According to HSE, the Ir-Cu-Al compound Ir5CuAl4 (space group P4/mmm, tetragonal) (-0.5% biaxial strain in the (001) plane) has a density of states within about 0.2 eV of the Fermi level of 0.154 states/eV per atom.

According to HSE, WTa2SiC4 (space group P3m1, trigonal) (+1.5% biaxial strain in the (0001) plane) has a density of states within about 0.2 eV of the Fermi level of 0.379 states/eV per atom.

At the GGA-PBEsol level, Y2Fe2CGe2 (space group C2/m) shows a density of states within about 0.2 eV of the Fermi level of 0.525 states/eV per atom.

At the OFR2 level, cerium fluorosulfide (space group P4/nmm, tetragonal) (+1.5% biaxial strain in the (001) plane) (remark: doubtful: the average over energy may be far from the value at the Fermi level itself, and can even change the other way) shows a density of states within about 0.2 eV of the Fermi level of 1.637 states/eV per atom.

At the GGA-PBEsol level, PuGa (space group P4/mmm) (remark: not the ground state) shows a density of states within about 0.2 eV of the Fermi level of 2.072 states/eV per atom, a mean Fermi velocity of 1.897 10⁵ m/s, a spin polarisation near the Fermi level of 69.96 %, a largest spin moment on one atom of 5.219 μB and an energy relative to the I4/mmm structure of 5.51 meV/atom.

At the vdW-DF-cx level, the Ba-Au-Zn compound BaAu5Zn (space group I-4m2, tetragonal) shows a density of states within about 0.2 eV of the Fermi level of 0.374 states/eV per atom.

At the MS-B86bl level, the Hf-Co-Cu compound Hf3Co2Cu3 (space group P-62m, hexagonal) shows a density of states within about 0.2 eV of the Fermi level of 0.800 states/eV per atom.

According to WC, CaCu2Si2 (space group I4/mmm) has a density of states within about 0.2 eV of the Fermi level of 0.304 states/eV per atom.

At the LDA level, the Mo-Co compound MoCo3 (space group I4/mmm, tetragonal) shows a density of states within about 0.2 eV of the Fermi level of 1.181 states/eV per atom, a mean Fermi velocity of 2.268 10⁵ m/s, a spin polarisation near the Fermi level of -11.81 % and a largest spin moment on one atom of 0.756 μB.

According to r²SCAN, the Rh-Pd compound Rh2Pd3 (space group R-3m, rhombohedral) (at 4 GPa) has a density of states within about 0.2 eV of the Fermi level of 1.641 states/eV per atom.

According to GGA-PBEsol, ordered Mg0.5Zn0.5In (space group R-3m, rhombohedral) (on the lattice of AgZnIn2) (remark: doubtful: the k-mesh, or the interpolation on it, may be too coarse) has a density of states within about 0.2 eV of the Fermi level of 0.306 states/eV per atom.

At the GGA-PBEsol level, the Ta-W-Mo compound Ta2WMo6 (space group C2/m, monoclinic) (-2% uniaxial strain along [001]) shows a density of states within about 0.2 eV of the Fermi level of 0.508 states/eV per atom, an energy relative to the unstrained cell of 6.545 meV/atom and a uniaxial stress, positive in tension of -6.536 GPa.

According to GGA-PBEsol, the Y-Ru-Zn compound YRu2Zn3 (space group P6/mmm, hexagonal) has a density of states within about 0.2 eV of the Fermi level of 0.709 states/eV per atom, a shear modulus (Hill average) of 50.03 GPa, a Young's modulus (Hill average) of 134.2 GPa, an elastic constant C11 of 183.3 GPa, an elastic constant C12 of 116.7 GPa and an elastic constant C13 of 100.3 GPa.

At the GGA-PBEsol level, the Lu-Ni compound LuNi2 (space group Fd-3m, cubic) (on the lattice of ScNi2) shows a density of states within about 0.2 eV of the Fermi level of 0.549 states/eV per atom and a largest spin moment on one atom of 0.000 μB.

At the r²SCAN level, Ni5GaAs (space group P4/mmm) shows a density of states within about 0.2 eV of the Fermi level of 0.213 states/eV per atom.

At the GGA-PBEsol level, InGa4P3Bi2 (space group R3m) (on the lattice of InGa4As3Bi2) shows a density of states within about 0.2 eV of the Fermi level of 0.118 states/eV per atom.